DFT results

Within r²SCAN, with independent particles, Sr4Pd5As3 in P-6m2 is found to have a k_film(248 nm) of 1.60 and a real part of the film's complex refractive index at 248 nm of 1.68.
Bi2CdSr in I4/mmm was studied in r²SCAN, with independent particles, where its k_film(248 nm) equals 2.57 and its real part of the film's complex refractive index at 248 nm equals 1.20.
Within r²SCAN+rVV10, with independent particles, IrAuTe4 in P2/m is found to have a k_film(248 nm) of 2.32 and a real part of the film's complex refractive index at 248 nm of 1.75.
Within r²SCAN, with independent particles, Pd2Ge in Pnma is found to have a k_film(248 nm) of 1.97 and a real part of the film's complex refractive index at 248 nm of 1.86.
Zn2Co in I41/amd was studied in r²SCAN, with independent particles, where its k_film(248 nm) equals 2.93 and its real part of the film's complex refractive index at 248 nm equals 1.67.
Within r²SCAN, with independent particles, La4Pt3Ag in Pmm2 is found to have a k_film(248 nm) of 2.12 and a real part of the film's complex refractive index at 248 nm of 1.84.
Hg5AgPd6 in P2/m was studied in r²SCAN, with independent particles, where its k_film(248 nm) equals 1.73 and its real part of the film's complex refractive index at 248 nm equals 1.72.
Within r²SCAN, with independent particles, Ti2GeN in P63/mmc is found to have a k_film(248 nm) of 2.23 and a real part of the film's complex refractive index at 248 nm of 2.32.
Within r²SCAN, with independent particles, K2NiF4-type RuBa2O4 is found to have a k_film(248 nm) of 0.53 and a real part of the film's complex refractive index at 248 nm of 2.41.
Within r²SCAN+U with the gap of HSE06, with independent particles, Ti6Ba2O13 in C2/m is found to have a k_film(248 nm) of 0.59 and a real part of the film's complex refractive index at 248 nm of 2.84.
V2FeB2 in P4/mbm was studied in r²SCAN, with independent particles, where its k_film(248 nm) equals 2.62 and its real part of the film's complex refractive index at 248 nm equals 2.18.
Within r²SCAN, with independent particles, FeZr6Te2 in P-62m is found to have a k_film(248 nm) of 2.27 and a real part of the film's complex refractive index at 248 nm of 1.89.
Fe4GeAs3 in R3 was studied in r²SCAN, with independent particles, where its k_film(248 nm) equals 2.76 and its real part of the film's complex refractive index at 248 nm equals 2.01.
BaHgSn in P63/mmc was studied in r²SCAN+rVV10, with independent particles, where its k_film(248 nm) equals 2.02 and its real part of the film's complex refractive index at 248 nm equals 1.66.
Within r²SCAN+rVV10, with independent particles, Bi3Pd2Sr3 in Cmcm is found to have a k_film(248 nm) of 1.93 and a real part of the film's complex refractive index at 248 nm of 1.77.
RuBiO4 in P21/c was studied in r²SCAN with the gap of HSE06, with independent particles, where its k_film(248 nm) equals 1.14 and its real part of the film's complex refractive index at 248 nm equals 2.27.
Within r²SCAN, with independent particles, Pd3SrP2 in C2/m is found to have a k_film(248 nm) of 1.47 and a real part of the film's complex refractive index at 248 nm of 1.98.
In5Ir in I4/mcm was studied in r²SCAN, with independent particles, where its k_film(248 nm) equals 2.84 and its real part of the film's complex refractive index at 248 nm equals 1.20.
orthorhombic perovskite FeTbO3 was studied in r²SCAN+U with the gap of HSE06, with independent particles, where its k_film(248 nm) equals 0.94 and its real part of the film's complex refractive index at 248 nm equals 2.96.
Within r²SCAN, with independent particles, Pd12Zr3Mg in P4/mmm is found to have a k_film(248 nm) of 2.66 and a real part of the film's complex refractive index at 248 nm of 1.52.
Ga7Ge2 in P-31m was studied in r²SCAN, with independent particles, where its k_film(248 nm) equals 3.07 and its real part of the film's complex refractive index at 248 nm equals 0.24.
Cu3CoDy4 in Pmm2 was studied in r²SCAN, with independent particles, where its k_film(248 nm) equals 2.12 and its real part of the film's complex refractive index at 248 nm equals 1.41.
W2GdRbO8 in C2/c was studied in r²SCAN+U with the gap of HSE06, with independent particles, where its k_film(248 nm) equals 0.01 and its real part of the film's complex refractive index at 248 nm equals 2.65.
monoclinic MoGd2O6 was studied in r²SCAN+U with the gap of HSE06, with independent particles, where its k_film(248 nm) equals 0.52 and its real part of the film's complex refractive index at 248 nm equals 2.62.
Within r²SCAN, with independent particles, ZnIrSc6O in F-43m is found to have a k_film(248 nm) of 2.23 and a real part of the film's complex refractive index at 248 nm of 1.86.
scheelite-type SrMoO4 in I41/a was studied in r²SCAN with the gap of HSE06, with independent particles, where its k_film(248 nm) equals 0.00 and its real part of the film's complex refractive index at 248 nm equals 2.45.
Within r²SCAN+rVV10, with independent particles, Co2Er5Te2 in Cmcm is found to have a k_film(248 nm) of 2.05 and a real part of the film's complex refractive index at 248 nm of 2.07.
Within r²SCAN, with independent particles, ZnPd6Zr in P4/mmm is found to have a k_film(248 nm) of 2.27 and a real part of the film's complex refractive index at 248 nm of 1.46.
Within r²SCAN, with independent particles, Fe7Hf2 in C2/m is found to have a k_film(248 nm) of 2.56 and a real part of the film's complex refractive index at 248 nm of 1.82.
Pd4GeSb in Pnma was studied in r²SCAN, with independent particles, where its k_film(248 nm) equals 1.95 and its real part of the film's complex refractive index at 248 nm equals 1.85.
NaBC in P63/mmc was studied in r²SCAN with the gap of HSE06, with independent particles, where its k_film(248 nm) equals 1.37 and its real part of the film's complex refractive index at 248 nm equals 1.66.
Hg12Sb in Im-3 was studied in r²SCAN, with independent particles, where its k_film(248 nm) equals 2.09 and its real part of the film's complex refractive index at 248 nm equals 0.71.